Simulation summary

We ran r2SCAN on a V_O–2H complex near the GeO2/Ge(001) interface (0.4 Å from interface 1 on the amorphous GeO2 side) (remark: one site in one model; shallow levels aren't counted) and found that its stable charge q for EV ≤ EF ≤ EC of Ge is 0.00 e.